DFT results

crystal, system, method, shortest Ir–Ir bond [Å], d_max(Ir–Ir) [Å], interatomic distance of the Ir-C bond (substrate to adsorbate) [Å]
adsorbate-free Ir (111) facet, "surface Ir atom (bonded to 9 Ir, and to C of the adsorbate; 0.1 Å above the adsorbate-free surface's top heavy atom; one of 3 alike) beside intact adsorbed CF, at a coverage of 0.98/nm²", r2SCAN+rVV10, 2.66, 2.81, 2.00